formula & case & functional & remark & result \\
\hline
hydroxylated monoclinic HfO2(-111), with 2.3 terminal OH and 2.3 bridging OH per nm² & surface O atom (bonded to H and Hf, and to W of the adsorbate; accepting an H bond from O, donating an H bond to O; 0.2 Å above the adsorbate-free surface's top heavy atom) beside reacted W(NtBu)2(NMe2)2 (turned into C12H31N4OW (with OH from the slab, on Hf and O)), coverage 0.57 per nm² & PBEsol ΔSCF on r2SCAN+rVV10 geometries & its lab check passed, but had no case like this; other products may be lower & O 1s BE (vs. E_vac of the adsorbate-free surface, one-point calibration to experiment) 535.97 eV; ΔE_B(O 1s) relative to the substrate line 0.62 eV \\
bare a-Al2O3 & O atom (in CH3O; bonded to C, and to Al of the surface; accepting an H bond from O) of reacted MeOH (split into CH3O (on Al) and H (on O)), adsorbate coverage of 0.90 per nm² & PBEsol ΔSCF on r2SCAN+rVV10 geometries & one small patch, and a learned potential made the glass; other products may be lower & O 1s BE (vs. E_vac of the adsorbate-free surface, one-point calibration to experiment) 537.41 eV; ΔE_B(O 1s) relative to the substrate line 0.52 eV \\
low quartz SiO2(10-10) with 7.6 vicinal hydroxyls per nm² & surface O atom (bonded to Si; accepting an H bond from N, accepting an H bond from O; 0.4 Å below the adsorbate-free surface's top heavy atom) beside reacted SiMe3(NMe2) (turned into C5H16NSi (with H from the slab, with no bond to the surface)), adsorbate coverage of 0.76 per nm² & HSE06 ΔSCF on r2SCAN+rVV10 geometries & its lab check passed, but had no case like this; other products may be lower & O 1s BE (vs. E_vac of the adsorbate-free surface, one-point calibration to experiment) 536.03 eV; ΔE_B(O 1s) relative to the substrate line -2.06 eV \\
ZnO(0001) (wurtzite, hydroxylated, 5.6 bridging OH/nm²) & surface O atom (bonded to H and Zn; accepting an H bond from O; 0.7 Å above the adsorbate-free surface's top heavy atom) beside intact adsorbed H2S, adsorbate coverage of 0.92 per nm² & HSE06 ΔSCF on r2SCAN+rVV10 geometries & its lab check passed, but had no case like this; the slab has an unscreened polarization field; the slab's own field lowers the top's lines by roughly 0.2 eV against the substrate's; at best metastable, as a reacted form is lower; a bond of the surface opens & O 1s BE (vs. E_vac of the adsorbate-free surface, one-point calibration to experiment) 533.73 eV; ΔE_B(O 1s) relative to the substrate line 0.62 eV \\
bare (-111) surface of monoclinic ZrO2 & surface O atom (bonded to 2 Zr, and to Ta of the adsorbate; 0.1 Å above the adsorbate-free surface's top heavy atom) beside reacted Ta(NtBu)(NEt2)3 (split into C12H29N3Ta (on O and Zr) and C4H10N (on Zr)), adsorbate coverage of 0.56 per nm² & PBEsol ΔSCF on r2SCAN+rVV10 geometries & its lab check passed, but had no case like this; other products may be lower & O 1s BE (vs. E_vac of the adsorbate-free surface, one-point calibration to experiment) 536.11 eV; ΔE_B(O 1s) relative to the substrate line 0.77 eV \\
OH-terminated anatase TiO2(001) (4.7 terminal OH nm⁻²) & surface O atom (bonded to H and 2 Ti; 1.3 Å below the adsorbate-free surface's top heavy atom) beside intact adsorbed Si(nPr)Cl3, adsorbate coverage of 0.78 per nm² & r2SCAN ΔSCF on r2SCAN+rVV10 geometries & its lab check passed, but had no case like this; the real surface's full reconstruction is left out & O 1s BE (vs. E_vac of the adsorbate-free surface, one-point calibration to experiment) 536.93 eV; ΔE_B(O 1s) relative to the substrate line 1.28 eV; initial-state O 1s chemical shift referenced to the substrate signal 0.26 eV; final-state (screening) contribution to the O 1s binding energy shift from the substrate line 1.02 eV \\
hydroxylated β-Ga2O3(010), with 5.8 terminal OH and 5.8 bridging OH per nm² & surface O atom (bonded to H and Ga, and to Al of the adsorbate; 0.1 Å below the adsorbate-free surface's top heavy atom; one of 2 alike) beside the adsorbed product of the step O-H* + AlCl3 → O-AlCl2* + HCl, coverage 0.73 per nm² & r2SCAN ΔSCF on r2SCAN+rVV10 geometries & its lab check passed, but had no case like this; the product may have lower forms & O 1s BE (vs. E_vac of the adsorbate-free surface, one-point calibration to experiment) 537.62 eV; ΔE_B(O 1s) relative to the substrate line 1.88 eV; initial-state O 1s chemical shift referenced to the substrate signal 0.70 eV; final-state (screening) contribution to the O 1s binding energy shift from the substrate line 1.18 eV \\
TiN(001)–amorphous HfO2–TiN(001) junction & O atom (bonded to 3 Hf at 1.99 to 2.31 Å; 2.7 Å from the defect's centre; 4.0 Å into the amorphous HfO2 from the electrode's outer plane) at interstitial O (1.9 Å into the amorphous HfO2 from the electrode's outer plane) in a stack & LAK ΔSCF on r2SCAN geometries & atoms' shifts narrowly missed their lab check; one small model of the interface; the stack has a lower, rebuilt form; includes a wider rearrangement of the stack; atoms move off their sites; the oxide's binding energies are probably too high & O 1s CEBE (zero at E_F, scale calibrated to one measured line) 530.73 eV \\
OH-terminated amorphous Ta2O5 (4.7 OH nm⁻²) & surface O atom (bonded to 2 H and Ta; donating an H bond to O; 2.1 Å below the adsorbate-free surface's top heavy atom) beside reacted acetic acid (split into C2H3O2 (on Ta) and H (on O)), adsorbate coverage of 0.79 per nm² & PBEsol ΔSCF on r2SCAN+rVV10 geometries & its lab check passed, but had no case like this; one small patch, and a learned potential made the glass; the surface is metastable, as it has a lower form; other products may be lower & O 1s BE (vs. E_vac of the adsorbate-free surface, one-point calibration to experiment) 537.98 eV; ΔE_B(O 1s) relative to the substrate line 2.64 eV \\
clean RuAl(110) slab & O atom (bonded to C; O-C 1.15 Å; one of 2 alike) of intact adsorbed dicobalt hexacarbonyl tert-butylacetylene, adsorbate coverage of 1.00 per nm² & RPBE ΔSCF on r2SCAN+rVV10 geometries & its lab check passed, but had no case like this; partly dissociated, with a bond stretched by over 18%; at best metastable, as a reacted form is lower; a charge-transfer final state, so the main line may lie higher & binding energy of the O 1s photoemission line (zero at the Fermi level, calibrated using one measured line) 532.15 eV \\
pristine (010) facet of Pnma NiSi (smallest lattice constant b) & O atom (bonded to C; one of 5 alike) of intact adsorbed Cr(CO)6, adsorbate coverage of 0.89 per nm² & RPBE ΔSCF on r2SCAN+rVV10 geometries & its lab check passed, but had no case like this; the thin slab distorts; the surface is metastable, as it has a lower form; at best metastable, as a reacted form is lower & binding energy of the O 1s photoemission line (zero at the Fermi level, calibrated using one measured line) 532.74 eV \\
bare Mo(110) & O atom (bonded to C; one of 2 alike) of intact adsorbed dicobalt hexacarbonyl tert-butylacetylene, coverage 0.65 per nm² & RPBE ΔSCF on r2SCAN+rVV10 geometries & its lab check passed, but had no case like this; partly dissociated, with a bond stretched by over 18%; a charge-transfer final state, so the main line may lie higher & binding energy of the O 1s photoemission line (zero at the Fermi level, calibrated using one measured line) 532.55 eV \\
bare Si(111), with adatoms and rest atoms (2×2) & O atom (bonded to H and C, and to Si of the surface) of intact adsorbed EtOH, adsorbate coverage of 0.65 per nm² & r2SCAN ΔSCF on r2SCAN+rVV10 geometries & the real surface's full reconstruction is left out & O 1s BE (vs. E_vac of the adsorbate-free surface, one-point calibration to experiment) 539.57 eV \\
bare Cu(100) surface & O atom (bonded to H, and to 4 Cu of the surface) of intact adsorbed OH, adsorbate coverage of 0.99 per nm² & RPBE ΔSCF on r2SCAN+rVV10 geometries & - & binding energy of the O 1s photoemission line (zero at the Fermi level, calibrated using one measured line) 531.39 eV \\
bare rutile-phase SnO2 (110) substrate & surface O atom (bonded to H and 2 Sn; level with the adsorbate-free surface's top heavy atom) beside reacted acetylacetone (enol) (split into C5H7O2 (on Sn) and H (on O)), adsorbate coverage of 0.78 per nm² & r2SCAN ΔSCF on r2SCAN+rVV10 geometries & its lab check passed, but had no case like this; other products may be lower & O 1s BE (vs. E_vac of the adsorbate-free surface, one-point calibration to experiment) 538.55 eV; ΔE_B(O 1s) relative to the substrate line 1.61 eV; initial-state O 1s chemical shift referenced to the substrate signal 0.65 eV; final-state (screening) contribution to the O 1s binding energy shift from the substrate line 0.96 eV \\
Ru(0001)-p(2×2)-O (θ = 1/4, hcp sites) & surface O atom (bonded to 3 Ru, and to W of the adsorbate; level with the adsorbate-free surface's top heavy atom) beside intact adsorbed WOCl4, adsorbate coverage of 0.99 per nm² & PBEsol ΔSCF on r2SCAN+rVV10 geometries & its lab check passed, but had no case like this; at best metastable, as a reacted form is lower & binding energy of the O 1s photoemission line (zero at the Fermi level, calibrated using one measured line) 531.37 eV \\
bare In0.5Ga0.5As(110) & O atom (bonded to Ru, and to 2 In of the surface) of intact adsorbed RuO4, coverage 0.69 per nm² & PBEsol ΔSCF on r2SCAN+rVV10 geometries & its lab check passed, but had no case like this; the alloy is an ordered stand-in; a bond of the surface opens; less sure, as electrons probably drifted into a level that the hole pulls down & O 1s BE (vs. E_vac of the adsorbate-free surface, one-point calibration to experiment) 534.89 eV \\
clean GaAs(110) slab & O atom (bonded to Ru) of intact adsorbed RuO4, adsorbate coverage of 0.74 per nm² & HSE06 ΔSCF on r2SCAN+rVV10 geometries & its lab check passed, but had no case like this; partly dissociated, with a bond stretched by over 18%; a bond of the surface opens; less sure, as electrons probably drifted into a level that the hole pulls down & O 1s BE (vs. E_vac of the adsorbate-free surface, one-point calibration to experiment) 535.54 eV \\
amorphous HfO2 capacitor with W(110) electrodes and 6.2 excess O atoms per nm² & added O atom (bonded to 3 W at 2.11 to 2.26 Å and 2 Hf at 2.41 to 2.43 Å; 1.4 Å outside the electrode's outer plane) at interstitial O (1.4 Å outside the electrode's outer plane) in a stack & PBEsol ΔSCF on r2SCAN geometries & atoms' shifts narrowly missed their lab check; one small model of the interface; the stack has a lower, rebuilt form; the oxide's binding energies are probably too high & O 1s CEBE (zero at E_F, scale calibrated to one measured line) 531.40 eV \\
clean GaN(10-10) slab & O atom (in OH; bonded to H, and to Ga of the surface) of reacted H2O (split into OH (on Ga) and H (on N)), adsorbate coverage of 1.01 per nm² & HSE06 ΔSCF on r2SCAN+rVV10 geometries & its lab check passed, but had no case like this; other products may be lower & O 1s BE (vs. E_vac of the adsorbate-free surface, one-point calibration to experiment) 535.44 eV \\
bare (11-20) face of 4H-SiC & O atom (bonded to H and C) of intact adsorbed acetic acid, adsorbate coverage of 0.93 per nm² & r2SCAN ΔSCF on r2SCAN+rVV10 geometries & at best metastable, as a reacted form is lower & O 1s BE (vs. E_vac of the adsorbate-free surface, one-point calibration to experiment) 537.88 eV \\
Si0.5Ge0.5(100) surface with OH bound to the Si atom and H to the Ge atom of each dimer, on alternating sides of the row & surface O atom (bonded to H and Si, and to Al of the adsorbate; level with the adsorbate-free surface's top heavy atom) beside intact adsorbed AlCl3, adsorbate coverage of 0.82 per nm² & r2SCAN ΔSCF on r2SCAN+rVV10 geometries & its lab check passed, but had no case like this; one random arrangement of the alloy & O 1s BE (vs. E_vac of the adsorbate-free surface, one-point calibration to experiment) 538.29 eV \\
adsorbate-free hexagonal La2O3(0001) & O atom (bonded to H and C, and to La of the surface; donating an H bond to O) of intact adsorbed acetylacetone (enol), adsorbate coverage of 0.83 per nm² & r2SCAN ΔSCF on r2SCAN+rVV10 geometries & its lab check passed, but had no case like this; at best metastable, as a reacted form is lower; a little less sure, as it converged slowly & O 1s BE (vs. E_vac of the adsorbate-free surface, one-point calibration to experiment) 536.68 eV \\